DFT results

| Compound | Symmetry | Theory | Result | observed |
|---|---|---|---|---|
| Ba1 Co1 Sn3 | I4mm | r²SCAN | resistivity times mean free path along worst axis 43.4 ×10⁻¹⁶ Ω m² | - |
| P1 Ta2 Te2 | R-3m | r2SCAN+rVV10 | nearest neighbours (Ta–P) 2.46 Å; nearest neighbours (Ta–Te) 2.86 Å | - |
| Li3VO4·8H2O | P1 | GW (G0W0 from r2SCAN) | calculated band gap 7.3 eV | - |
| Cu1 F6 Na1 Rh1 | P42nm | r²SCAN | volume 12 Å³/atom | - |
| Ba3 Pt2 Zn2 | Immm | r²SCAN | volume 29 Å³/atom | - |
| Mg2Ru2Ga | P4/mbm | r²SCAN | absorption of a small sphere in water (400 to 700 nm) 21 μm²/μm³; absorption of a small sphere in water (700 to 1350 nm) 3.8 μm²/μm³ | - |
| Cu1 F7 Sr2 | C2/c | r²SCAN | energy of formation -3.1 eV/atom | - |
| Cu1 Fe1 K1 S2 | I-4m2 | r²SCAN | quadrupole coupling size (Cu) 9.15 MHz; highest NQR line (Cu) 4.58 MHz; field gradient Vzz (Fe) -13.8 ×10²¹ V/m²; field gradient's asymmetry (Fe) 0.12; field gradient Vzz (S) 3.07 ×10²¹ V/m²; field gradient's asymmetry (S) 0.22 | - |
| Mg2 Sc1 Zn1 | Cmcm | r²SCAN | energy of formation -0.1 eV/atom | - |
| Hf1 N6 Np3 Zr2 | C2/m | r²SCAN | energy of formation -1.8 eV/atom | - |
| Fe3 Ni2 | R-3m | r²SCAN | states at the Fermi level 1.00 per eV per atom | - |
| Br2 C3 O3 Ru1 | C2/m | HSE | calculated band gap 3.5 eV | - |
| LiTl2V3F12 | R-3m | r2SCAN+U | other spins edge below the valence band top 3.19 eV; other spins edge above the conduction band bottom 1.33 eV | - |
| K2 Se4 Sn1 Sr1 | I-42m | r2SCAN+rVV10 | electron mass (in the ab plane) 0.40 m_e; electron mass (along c) 0.35 m_e | - |
| ordered CuTe0.25Se0.75 | Pmn21 | r²SCAN | mean Bader charge (Cu) 0.42 e; mean Bader charge (Te) -0.12 e; mean Bader charge (Se) -0.53 e | - |
| Ca1 O3 Ti1 | Imma | r2SCAN shifted to the HSE06 gap | refractive index at 589 nm (along a) 2.30; refractive index at 589 nm (along b) 2.32; refractive index at 589 nm (along c) 2.31 | Ca1 O3 Ti1 (Pnma): refractive index = 2.35 (average index); Ca1 O3 Ti1 (perovskite, Pnma): refractive index = 2.34 (natural mineral) |
| NbS4I | C2/c | r2SCAN+rVV10 | colour CIELAB (L*) 54; colour CIELAB (a*) 8; colour CIELAB (b*) -3; colour CIELAB (C*) 8 | - |
| Si | Ia-3 | r²SCAN | field gradient Vzz (Si) -1.41 ×10²¹ V/m²; field gradient's asymmetry (Si) 0.00 | - |
| Sr2Mg3 | Fdd2 | r²SCAN | energy of formation 0.0 eV/atom | - |
| C28H24N8O10Zn | P-1 | r2SCAN+rVV10 | energy above hull 178 meV/atom; cohesive energy 5.15 eV/atom; density 1.79 g/cm³ | - |
| Pd7 Sr3 Zn2 | R-3m | r²SCAN | interband ε2 (0.5 eV) 55; interband ε2 (0.75 eV) 32; interband ε2 (1 eV) 25; interband ε2 (1.25 eV) 28; interband ε2 (1.5 eV) 27; interband ε2 (2 eV) 20 | - |
| C3 Cu3 Hf2 V4 | C2/c | r²SCAN | plasma frequency 2.87 eV; rms Fermi velocity 2.39 ×10⁵ m/s; resistivity times mean free path 15.3 ×10⁻¹⁶ Ω m²; lowest plasma frequency 2.53 eV; highest plasma frequency 3.27 eV; resistivity times mean free path along best axis 12.4 ×10⁻¹⁶ Ω m² | - |
| Cd1 Mo1 O6 P1 | P21/c | r2SCAN+U | field gradient Vzz (P) 1.55 ×10²¹ V/m²; field gradient's asymmetry (P) 0.57 | - |
| I6 In1 Rb2 Ti1 | P-1 | r2SCAN+U+rVV10 | hole mass (at 21° from a) 0.36 m_e; hole mass (at 2° from [1−1−1]) 0.93 m_e; hole mass (at 21° from [11−1]) 2.9 m_e | - |